a Ge dangling bond (backed by two Ge and one O) near the interface of GeO2 on Ge(001), 0.9 Å into the Ge from interface 1, total charge 0, reaction: among the atoms of Ge-H + HCl, a step that breaks Ge-H and O-H and forms Ge-Cl and H-H by HISS (remark: one path at one site in one model; a more direct path may be much lower; the products have a lower arrangement; not checked against measurements) => E_a,rev 0.15 eV
V_O near the interfaces of SiO2 on polar-terminated Al0.25Ga0.75N, 1.4 Å into the amorphous SiO2 from interface 1, the metal face, (0001), of Al0.25Ga0.75N against SiO2, total charge +1, reaction: H in the O vacancy → the vacancy + H on a nearby anion by HSE06 (remark: one path at one site in one model; the products have a lower arrangement; not checked against measurements) => E_a,rev 1.82 eV, ΔE = E_final − E_initial 1.18 eV
pristine Ir(111) surface, reaction Ru(EtCp)2 → C14H17Ru* + H* (dissociative adsorption), 1.02 nm² cell by RPBE//r2SCAN+rVV10 (remark: r2SCAN+rVV10 missed its lab check on barriers; a lower path may exist; other bonds change too; the product has a lower form) => E_a,rev 0.50 eV
β-Si3N4(0001) surface with 6.0 NH2/nm² and 6.0 NH/nm², reaction N-H* + N-Si(SiCl3)Cl2* → (N)2Si(SiCl3)Cl* + HCl (later ligand exchange; following N-H* + Si2Cl6 → N-Si(SiCl3)Cl2* + HCl; the grafted Si is bonded to one NH of the surface; SiCl3 = trichlorosilyl), 1.50 nm² cell by ωB97M-V//r2SCAN+rVV10 with a CCSD(T) cluster correction (remark: r2SCAN+rVV10 missed its lab check on barriers; may be largely strain; other bonds change too; the saddle may be that of another motion) => reverse reaction barrier, largest minimum-to-saddle-point rise 0.78 eV
mono-F-terminated diamond(111) (one F per top C), etch step (*C)3CF + F(g) → (*C)2CF2 + *C• (F• breaking the C-C back bond), 0.88 nm² cell by HSE06-D3(BJ)//r2SCAN+rVV10 with a ωB97M-V cluster correction (remark: r2SCAN+rVV10 missed its lab check on barriers; its electronic state is in doubt; semilocal DFT tends to lower or remove radicals' barriers) => reverse reaction barrier 1.29 eV
amorphous SiO2 surface with an OH density of 4.1 nm⁻², etch step (*O)2SiF2 + HF(g) + NH3(g) → (*O)SiF3 + *OH + NH3(g) (HF breaking the Si-O back bond, with NH3 as the proton's relay), at a site where one Si atom starts bonded to F at 1.58, F at 1.58, O at 1.59, O at 1.61 Å, 1.45 nm² cell by RPBE//r2SCAN+rVV10 (remark: r2SCAN+rVV10 missed its lab check on barriers; a barrierless path may exist; a higher saddle may lie on the way; one patch of a glass that a learned potential made; one site of one small amorphous model; the product is barely a minimum; the reference surface relaxed to a lower form; the saddle covers only a later part of the step; the saddle covers only part of the step; the surface is metastable, as it has a lower form) => reverse barrier height referenced to the adsorbed products 0.11 eV
(100)-oriented LiF surface, ligand transfer F* + BFCl2 → Cl* + BF2Cl, which hands Cl to a top Li atom (originally bonded to 5 F), 1.18 nm² cell by r2SCAN+rVV10 (remark: this method missed its lab check on barriers; a higher saddle may lie on the way; a lower path may exist; the saddle covers only a later part of the step; the saddle covers only part of the step) => reverse barrier height referenced to the adsorbed products 0.33 eV
clean Si(001)-(2×1) under +1.5% biaxial strain, reaction Ga (second layer) + Si (top layer) → Ga (top layer) + Si (second layer) (direct exchange between the top two layers; the two bonded atoms swap places directly, with no adatom or vacancy to help), 2.44 nm² cell by RPBE//r2SCAN+rVV10 (remark: not checked against measurements; a bare dimer is flat rather than buckled in some state; on this stretched face a flat dimer may be lower) => reverse reaction barrier, largest minimum-to-saddle-point rise 1.59 eV
O vacancy near the interface of orthorhombic HfO2(100) on amorphous SiO2, 5.8 Å into the orthorhombic HfO2 from interface 1, total charge 0, reaction: among the atoms of the O vacancy + H2, a step that breaks Hf-H and forms Hf-H and Hf-H by HSE06 (remark: one path at one site in one model; a more direct path may be much lower; a doubtful saddle; no saddle lies above both ends; not checked against measurements) => E_a,rev 0.84 eV
threefold-coordinated Ge atom with one dangling bond and three Ge neighbours, near the interface between HfO2 and Ge(001), 0.6 Å into the Ge from interface 1, the upper (001) face of Ge against HfO2, total charge +1, reaction: Ge-H → bare Ge + H in a nearby bond by r²SCAN (remark: one path at one site in one model; a route with other bond changes is lower; an end point may not be fully relaxed; the climb out of an intermediate well exceeds this barrier; more than one step, with one saddle converged; not checked against measurements) => E_a,rev 0.47 eV
clean α-Al2O3(0001) surface, ligand transfer O* + COF2 → O-COF* + F*, which hands F to a top Al atom (originally bonded to 3 O), 1.37 nm² cell by RPBE//r2SCAN+rVV10 (remark: not checked against measurements; a barrierless path may exist; a higher saddle may lie on the way; the saddle covers only a later part of the step; the saddle covers only part of the step) => reverse reaction barrier 1.49 eV
clean m-HfO2(-111), etch step *OH + *OH → *O + H2O(g) (H2O forming from OH and a neighbouring OH; once the site has reacted with 2 HF), 1.31 nm² cell by ωB97M-V//r2SCAN+rVV10 (remark: not checked against measurements; a higher saddle may lie on the way; the initial surface may have a lower form; the reference surface relaxed to a lower form; the saddle covers only a later part of the step; the saddle covers only part of the step) => reverse barrier height referenced to the adsorbed products 0.65 eV